{"formula": "reaction 1/2 [ScI3]2(g) + 7/2 Si2Cl6(g) → ScSi(s) + 3 SiCl4(g) + 3 SiCl3I(g)", "xc": "r2SCAN+rVV10//rev-vdW-DF2", "remark": "this method missed its lab check, putting depositions too far uphill", "electronic energy of reaction [eV]": 1.15, "free energy change of the reaction at 200 °C, 1 bar of each gas [eV]": -0.07, "free energy change of the reaction at 300 °C, 1 bar of each gas [eV]": -0.30, "free energy change of the reaction at 400 °C, 1 bar of each gas [eV]": -0.51}
{"formula": "reaction MoCp(CO)2(NO)(g) + 8/3 O3(g) → Mo(s) + 4 CO2(g) + 3 CO(g) + 5/2 H2(g) + 1/2 N2(g)", "xc": "optB88-vdW//rev-vdW-DF2", "remark": "this method missed its lab check, putting depositions too far uphill", "electronic energy of reaction [eV]": -17.98, "free energy change of the reaction at 200 °C, 1 bar of each gas [eV]": -22.55, "free energy change of the reaction at 300 °C, 1 bar of each gas [eV]": -23.40, "free energy change of the reaction at 400 °C, 1 bar of each gas [eV]": -24.24}
{"formula": "the reaction Ni(iPr-amd)2(g) + Al(CH3)3(g) + 1/2 H2(g) → NiAl(s) + 2 CH3CH(CH3)NC(CH3)NC(CH3)CH3(g) + 3 CH4(g)", "case": "iPr-amd: N,N'-diisopropylacetamidinate", "xc": "rev-vdW-DF2", "remark": "this method missed its lab check, putting depositions too far uphill", "electronic energy of reaction [eV]": -2.53, "free energy change of the reaction at 200 °C, 1 bar of each gas [eV]": -4.30, "free energy change of the reaction at 300 °C, 1 bar of each gas [eV]": -4.65, "free energy change of the reaction at 400 °C, 1 bar of each gas [eV]": -4.99}
{"formula": "reaction Ni(iPr-dad)2(g) + 1/2 Si2Cl6(g) + 3/2 H2(g) → NiSi(s) + 2 CH3C(CH2)NH2(g) + 2 CH2CNH(g) + 3 C2H4(g) + 3 HCl(g)", "case": "iPr-dad: 1,4-diisopropyl-1,4-diazabutadiene", "xc": "RPBE//rev-vdW-DF2", "remark": "this method missed its lab check, putting depositions too far uphill", "electronic energy of reaction [eV]": 4.99, "free energy change of the reaction at 200 °C, 1 bar of each gas [eV]": -1.49, "free energy change of the reaction at 300 °C, 1 bar of each gas [eV]": -2.72, "free energy change of the reaction at 400 °C, 1 bar of each gas [eV]": -3.94}
{"formula": "reaction CoCp2(g) + CH3CH2OH(g) → Co(s) + 2 CpH(g) + CH3CHO(g)", "xc": "rev-vdW-DF2", "remark": "this method missed its lab check, putting depositions too far uphill", "electronic energy of reaction [eV]": 0.51, "free energy change of the reaction at 200 °C, 1 bar of each gas [eV]": -0.39, "free energy change of the reaction at 300 °C, 1 bar of each gas [eV]": -0.55, "free energy change of the reaction at 400 °C, 1 bar of each gas [eV]": -0.70}
{"formula": "reaction WO2Cl2(g) + 1/4 (CH3)3CNH2(g) → W(s) + CO2(g) + 2 HCl(g) + 1/4 NH3(g)", "xc": "optB88-vdW//rev-vdW-DF2", "remark": "this method missed its lab check, putting depositions too far uphill", "electronic energy of reaction [eV]": 2.37, "free energy change of the reaction at 200 °C, 1 bar of each gas [eV]": 0.99, "free energy change of the reaction at 300 °C, 1 bar of each gas [eV]": 0.74, "free energy change of the reaction at 400 °C, 1 bar of each gas [eV]": 0.49}
{"formula": "reaction 1/2 [Cu(iPr-amd)]2(g) + 7/6 AlI3(g) → Cu(s) + 7/6 AlI(g) + CH3CH(CH3)NCHCH3(g) + 2/3 CH2CCH2(g) + HCN(g) + 7/3 HI(g)", "case": "iPr-amd: N,N'-diisopropylacetamidinate", "xc": "r2SCAN+rVV10//rev-vdW-DF2", "remark": "this method missed its lab check, putting depositions too far uphill", "electronic energy of reaction [eV]": 8.06, "free energy change of the reaction at 200 °C, 1 bar of each gas [eV]": 4.07, "free energy change of the reaction at 300 °C, 1 bar of each gas [eV]": 3.35, "free energy change of the reaction at 400 °C, 1 bar of each gas [eV]": 2.64}
{"formula": "reaction NiCp(NO)(g) + 5/2 N2H4(g) → Ni(s) + 5 HCN(g) + 5 H2(g) + NO(g)", "xc": "r2SCAN+rVV10//rev-vdW-DF2", "remark": "this method missed its lab check, putting depositions too far uphill", "electronic energy of reaction [eV]": 6.87, "free energy change of the reaction at 200 °C, 1 bar of each gas [eV]": 0.30, "free energy change of the reaction at 300 °C, 1 bar of each gas [eV]": -0.76, "free energy change of the reaction at 400 °C, 1 bar of each gas [eV]": -1.84}
{"formula": "reaction Pt(CH3)3Cp(g) + 8 NH3(g) → Pt(s) + 8 HCN(g) + 15 H2(g)", "xc": "RPBE//rev-vdW-DF2", "remark": "this method missed its lab check, putting depositions too far uphill", "electronic energy of reaction [eV]": 15.52, "free energy change of the reaction at 200 °C, 1 bar of each gas [eV]": 3.62, "free energy change of the reaction at 300 °C, 1 bar of each gas [eV]": 1.82, "free energy change of the reaction at 400 °C, 1 bar of each gas [eV]": 0.00}